Simulation summary

At the r²SCAN level, a Nb dopant on a Mo site in MoN (Amm2) (-3% biaxial strain in the (101̄0) plane, 1/16 doping) shows a density of states within about 0.4 eV of the Fermi energy of 0.504 states/eV per atom.
According to PW91, the (100) surface of IrNiGe2 (Pmn21) (3.6 Å film) has a density of states within about 0.4 eV of the Fermi energy of 0.677 states/eV per atom.
According to revPBE, CoNiCu (P3m1) has a density of states within about 0.4 eV of the Fermi energy of 1.032 states/eV per atom, a spin polarisation near the Fermi level of -63.51 % and a largest local magnetic moment (spin contribution) of 1.646 μB.
According to r²SCAN, Hf4ZrC4N (Imm2) has a density of states within about 0.4 eV of the Fermi energy of 0.136 states/eV per atom and a mixing energy relative to Hf₄ZrN₅ and Hf₄ZrC₅ in the Immm structure of -53.27 meV per atom.
At the r²SCAN level, LiCa₂Mg (Fm3̄m) shows a density of states within about 0.4 eV of the Fermi energy of 0.849 states/eV per atom.
At the rSCAN level, TaWCN (Pmm2) shows a density of states within about 0.4 eV of the Fermi energy of 0.088 states/eV per atom.
According to revPBE, Ge substituting for Si in α-ThSi2-type LaSi2 (I41/amd) (1 in 20) has a density of states within about 0.4 eV of the Fermi energy of 0.489 states/eV per atom.
At the GGA-PBE level, hcp Pt (remark: doubtful) shows a density of states within about 0.4 eV of the Fermi energy of 1.607 states/eV per atom.
According to GGA-PBEsol, a W dopant on a Zr site in rock-salt ZrC (1 of 16 replaced) has a density of states within about 0.4 eV of the Fermi energy of 0.205 states/eV per atom.
According to PBE+D3(BJ), a Nb dopant on a Mo site in TiMoS₂Te₂ (P6̄m2) (25% Nb-doped) has a density of states within about 0.4 eV of the Fermi energy of 0.679 states/eV per atom, a spin polarisation near the Fermi level of 10.21 %, a M_tot per cell of 0.814 μB and a largest local magnetic moment (spin contribution) of 0.196 μB.
According to LDA, Sc₂TeSe (P3m1) has a density of states within about 0.4 eV of the Fermi energy of 0.592 states/eV per atom.
At the r²SCAN level, a neutral B vacancy (site 3 of 3) in MoB₂ (P6₃/mmc) (periodic cell with 48 atoms) shows a density of states within about 0.4 eV of the Fermi energy of 0.284 states/eV per atom.
According to optB88-vdW, In6Te7Se (R3m) (far pair) (remark: doubtful) has a density of states within about 0.4 eV of the Fermi energy of 0.259 states/eV per atom.
At the PW91 level, NiAl (R3̄m) shows a density of states within about 0.4 eV of the Fermi energy of 0.425 states/eV per atom.
At the LDA level, In₂GaTe₂Se (P3m1) shows a density of states within about 0.4 eV of the Fermi energy of 0.379 states/eV per atom.
At the GGA-PBE level, Sn3Ge5 (P-43m) shows a density of states within about 0.4 eV of the Fermi energy of 0.088 states/eV per atom, an isotropic shear modulus μ (Hill approximation) of 30.61 GPa, an E_Hill of 75.70 GPa, a mixing enthalpy (reference states: Sn and Ge, both in space group Fd3̄m) of 40.16 meV per atom, a ν_VRH of 0.236 and an empirically predicted hardness HV of 4.623 GPa.
At the GGA-PBEsol level, an As dopant on a P site (next to 4 Mo and 2 Ti) in TiMoP₂ (Imm2) (1 of 18 replaced) shows a density of states within about 0.4 eV of the Fermi energy of 0.292 states/eV per atom.
At the GGA-PBE level, neutral antisite Ti on the Ir sublattice (site 2 of 2) in TiRuIr₂O₈ (Cmm2) (periodic cell with 24 atoms) shows a density of states within about 0.4 eV of the Fermi energy of 0.487 states/eV per atom.
According to r²SCAN, substitutional In in hcp Al (1.39% In-doped) (remark: doubtful) has a density of states within about 0.4 eV of the Fermi energy of 0.461 states/eV per atom.
At the LDA level, an Al dopant on a Mo site in MoNbTe₄ (P6̄m2) (1 of 4 replaced) shows a density of states within about 0.4 eV of the Fermi energy of 0.736 states/eV per atom.
According to MS2, CaZn₅ (P6/mmm) (remark: doubtful) has a density of states within about 0.4 eV of the Fermi energy of 0.330 states/eV per atom.
According to GGA-PBE, C14 SrMg2 (P63/mmc) has a density of states within about 0.4 eV of the Fermi energy of 0.719 states/eV per atom.
According to GGA-PBEsol, substitutional Ag in In (Im3̄m) (1 of 32 replaced) (remark: doubtful) has a density of states within about 0.4 eV of the Fermi energy of 0.472 states/eV per atom.
At the GGA-PBEsol level, a neutral H interstitial in AuCdSn₂ (P3̄m1) (periodic cell with 36 atoms) (remark: doubtful: the k-mesh, or the interpolation on it, may be too coarse) shows a density of states within about 0.4 eV of the Fermi energy of 0.354 states/eV per atom.